Simulation summary

Formula & Case & Functional & Remark & Result \\
\hline
iridium(111) carrying a quarter monolayer of oxygen in fcc hollows, (2×2) & band of the symmetric Ru-C stretch of CH bonded to two C and Ru (one mode per cell) at the reacting site after the step RuCp2 → Ru(C5H5)* + C5H5*, 1.0 nm² cell & rev-vdW-DF2 & the product may have lower forms & average length of the bonds undergoing the stretching vibration 2.204 Å \\
surface-hydroxylated α-Al$_{2}$O$_{3}$(0001) with bridge-bonded OH at an areal density of 15.3 nm⁻² & band of the symmetric Si-C stretch of CH3 bonded to Si (one mode per cell) at the reacting site before the step O-SiMe3* + ZnEt2 → O-ZnEt* + SiMe3Et (earlier: SiMe3(NMe2) binds at O-H and loses NMe2 as HNMe2), 1.4 nm² cell & r2SCAN+rVV10 & - & average length of the bonds undergoing the stretching vibration 1.882 Å; k$_{∥}$ (Cartesian, interatomic, along the bond) 13.8 eV/Å²; relative contribution of the named vibration to the band 65 % \\
clean W(110) & band of the C-C stretch of CH bonded to two C and W (mixed with the bend of CH bonded to two C and W; bend of CH bonded to two C and two W; the 3rd highest in wavenumber of 3 such; one mode per cell) at the reacting site after the step aniline → NHPh* + H* (aniline dissociates at a bond to H), 1.1 nm² cell & r2SCAN+rVV10 & the product may have lower forms & average length of the bonds undergoing the stretching vibration 1.454 Å; k$_{∥}$ (Cartesian, interatomic, along the bond) 23.4 eV/Å²; relative contribution of the named vibration to the band 36 % \\
clean Rh(111) & band of the antisymmetric C-H stretch of CH3 bonded to O (2 modes per cell) at the reacting site before the step OMe* + H* → MeOH (earlier: MeOH dissociates at a bond to H), 1.0 nm² cell & GGA-PBEsol & - & average length of the bonds undergoing the stretching vibration 1.104 Å \\
hydroxylated monoclinic HfO$_{2}$(-111) slab carrying 2.3 bridging and 2.3 terminal OH groups per square nanometer & band of the O-H stretch of OH bonded to Hf (one mode per cell) at the reacting site before the step O-H* + TaCl5 → O-TaCl4* + HCl, 1.3 nm² cell & r2SCAN+rVV10 & - & average length of the bonds undergoing the stretching vibration 0.961 Å; k$_{∥}$ (Cartesian, interatomic, along the bond) 49.7 eV/Å² \\
a-SiO$_{2}$ (4.1 OH/nm²) & band of the N-C stretch of CH3 bonded to N (mixed with the N-C stretch of CH2 bonded to C and N; the higher in wavenumber of 2 such; one mode per cell) at the reacting site before the step O-H* + O-Hf(NEtMe)3* → (O)2Hf(NEtMe)2* + HNEtMe (earlier: Hf(NEtMe)4 binds at O-H and loses NEtMe as HNEtMe), 1.5 nm² cell & rev-vdW-DF2 & one small patch, and a learned potential made the glass & average length of the bonds undergoing the stretching vibration 1.469 Å \\
clean Mo(110) & band of the symmetric C-H stretch of CH3 bonded to Pt (one mode per cell) at the reacting site after the step Pt(MeCp)Me3 → Pt(MeCp)Me2* + Me*, 1.1 nm² cell & GGA-PBEsol & other bonds also changed, which the equation doesn't show; the product may have lower forms & average length of the bonds undergoing the stretching vibration 1.105 Å \\
bare InP(110) & band of the antisymmetric C-H stretch of CH3 bonded to N (the lower in wavenumber of 2 such; one mode per cell) at the reacting site after the step SiMe3(NMe2) → SiMe3* + NMe2*, 1.5 nm² cell & GGA-PBEsol & the product may have lower forms & average length of the bonds undergoing the stretching vibration 1.115 Å \\
β-Si3N4(0001) with 6.0 OH and 6.0 NH per nm² & band of the symmetric N-C stretch of CH3 bonded to N (3 modes per cell) at the reacting site after the step O-H* + Hf(NMe2)4 → O-Hf(NMe2)3* + HNMe2, 1.5 nm² cell & GGA-PBEsol & the product may have lower forms & average length of the bonds undergoing the stretching vibration 1.448 Å \\
bare a-InGaZnO$_{4}$ & band of the Ga-C stretch of CH3 bonded to Ga (one mode per cell) at the reacting site after the step AlMe2* → AlMe* + Me* (earlier: AlMe3 monomer dissociates at its bond to Me), 1.2 nm² cell & r2SCAN+rVV10 & one small patch, and a learned potential made the glass; the product may have lower forms & average length of the bonds undergoing the stretching vibration 1.934 Å; k$_{∥}$ (Cartesian, interatomic, along the bond) 13.0 eV/Å² \\
otherwise H-covered Ge(110) & band of the Ge-H stretch of GeH bonded to three Ge (one mode per cell) beside the reacting site before the step SiH3CH3(g) → SiH2CH3* + H* (at two bonded surface atoms (bare Ge and bare Ge)), 1.4 nm² cell & GGA-PBEsol & - & average length of the bonds undergoing the stretching vibration 1.558 Å \\
clean Ru(0001) & band of the Ru-C stretch of C bonded to O and Ru (2 modes per cell) at the reacting site after the step W(CO)5* → W(CO)4* + CO* (earlier: W(CO)6 dissociates at its bond to CO), 1.0 nm² cell & rev-vdW-DF2 & the product may have lower forms & average length of the bonds undergoing the stretching vibration 1.897 Å \\
(NH$_{2}$ + H)/AlN(10-10) at full coverage (one NH$_{2}$ atop each surface Al, one H atop each surface N) & band of the Hf-N stretch of NH bonded to Al and Hf (mixed with the Hf-N stretch of NH2 bonded to Hf; one mode per cell) at the reacting site before the step N-H* + N-Hf(NH2)3* → (N)2Hf(NH2)2* + NH3 (earlier: HfCl4 binds at N-H and loses Cl as HCl, then NH3 replaces the grafted group's Cl with NH2, releasing HCl (three times)), 0.9 nm² cell & GGA-PBEsol & another conformer than in r2SCAN+rVV10 & average length of the bonds undergoing the stretching vibration 2.038 Å \\
(NH$_{2}$ + H)/GaN(10-10) at full coverage (one NH$_{2}$ atop each surface Ga, one H atop each surface N) & band of the Ga-N stretch of NH bonded to Ga and Hf (mixed with the Ga-N stretch of NH2 bonded to Ga and Hf; one mode per cell) at the reacting site after the step N-H* + HfCl4 → N-HfCl3* + HCl, 1.0 nm² cell & r2SCAN+rVV10 & the product may have lower forms & average length of the bonds undergoing the stretching vibration 1.889 Å; k$_{∥}$ (Cartesian, interatomic, along the bond) 11.6 eV/Å²; relative contribution of the named vibration to the band 43 % \\
hexagonal La$_{2}$O$_{3}$(0001) hydroxylated to 10.0 OH groups per nm² & band of the O-H stretch of weakly hydrogen-bonded OH bonded to three La (the higher in wavenumber of 2 such; one mode per cell), 1.2 nm² cell & GGA-PBEsol & one of several forms of this termination & average length of the bonds undergoing the stretching vibration 0.984 Å \\
Si(110) with adsorbed H covering the rest of the surface & band of the antisymmetric Ge-Cl stretch of Cl bonded to Ge (2 modes per cell) at the reacting site after the step GeCl4(g) → GeCl3* + Cl* (at two bonded surface atoms (bare Si and bare Si)), 1.3 nm² cell & rev-vdW-DF2 & the product may have lower forms & average length of the bonds undergoing the stretching vibration 2.183 Å \\